Calculations on PtVTe₄ in P2/m (uniaxial strain ε = +1.5% along [001]) with PBE+D3(BJ) yield a density of states within about 0.2 eV of the Fermi level of 0.558 states/eV per atom, a spin polarisation near the Fermi level of 42.93 %, a largest spin moment on one atom of 1.613 μB, an energy relative to the unstrained cell of 0.789 meV/atom and a uniaxial stress, positive in tension of 0.697 GPa.
With DFT-LDA, we obtain for TiF (titanium(I) fluoride) in Fm-3m (at 10 GPa) a density of states within about 0.2 eV of the Fermi level of 1.004 states/eV per atom and a mean Fermi velocity of 4.384 10⁵ m/s.
Calculations on AlB2-type HfB2 in P6/mmm (at 8 GPa) with DFT (PBEsol) yield a density of states within about 0.2 eV of the Fermi level of 0.096 states/eV per atom, a Drude plasma energy (mean over directions) of 4.839 eV, a Drude plasma energy (in the basal plane) of 4.930 eV, a Drude plasma energy (along c) of 4.652 eV, a resistivity times mean free path, ρλ (mean over directions) of 21.17 10⁻¹⁶ Ω m² and a resistivity times mean free path, ρλ (in the basal plane) of 20.41 10⁻¹⁶ Ω m².
With DFT (PBEsol), we obtain for a sheet of TaPtS3Se (+2% biaxial strain in its plane) a density of states within about 0.2 eV of the Fermi level of 0.636 states/eV per atom, an energy relative to the unstrained cell of 6.577 meV/atom and a mean in-plane stress, positive in tension of 1.689 N/m.
Calculations on CrMo₂NbN₄ in P-6m2 with DFT (r2SCAN) yield a density of states within about 0.2 eV of the Fermi level of 0.465 states/eV per atom.
With DFT (PBE), we obtain for ReMnBa₂Sb₄ in I-4m2 (uniaxial strain ε = +1.5% along [110]) a density of states within about 0.2 eV of the Fermi level of 0.574 states/eV per atom, a spin polarisation near the Fermi level of -6.39 %, a largest spin moment on one atom of 3.290 μB, an energy relative to the unstrained cell of 1.598 meV/atom and a uniaxial stress, positive in tension of 1.103 GPa.
With DFT-LDA, we obtain for HgZnSTe in R3m a density of states within about 0.2 eV of the Fermi level of 0.055 states/eV per atom.
Calculations on TaGe₂ (tantalum digermanide) in I4/mmm (at 9 GPa) with DFT (PBEsol) yield a density of states within about 0.2 eV of the Fermi level of 0.480 states/eV per atom.